{"formula": "CaCu2S2", "sg": "P-3m1", "xc": "HSE06", "volume [Å^3/atom]": 17.5}
{"formula": "AgF2 (silver(II) fluoride)", "sg": "Immm", "case": "(010)-plane biaxial strain: +4.5%", "xc": "rev-vdW-DF2", "electronic DOS in a window of about ±0.2 eV centered on the Fermi energy [states/eV per atom]": 0.706, "mean Fermi speed [10⁵ m/s]": 1.864, "energy relative to the unstrained structure [meV/atom]": 19.21, "average in-plane stress (σxx + σyy)/2 (tensile > 0) [GPa]": 4.665}
{"formula": "C6H18Cl2N2Pd", "sg": "C2/m", "xc": "rVV10", "enthalpy of formation [eV per atom]": -0.32}
{"formula": "Si (silicon)", "sg": "Pm-3m", "xc": "GFN1-xTB (tight binding)", "electronic DOS in a window of about ±0.2 eV centered on the Fermi energy [states/eV per atom]": 0.636, "mean Fermi speed [10⁵ m/s]": 8.112}